First-principles data

* La4InTe3 (I4/mmm), substitutional gallium on the indium site (Ga_In), 1 in 4: r2SCAN+SOC density of states N(E) averaged over approximately E_F ± 0.4 eV 0.453 states/eV per atom
* Ti6NbBi (Amm2), substitutional silver on the bismuth site (Ag_Bi), 1 in 4: r2SCAN+SOC density of states N(E) averaged over approximately E_F ± 0.4 eV 1.187 states/eV per atom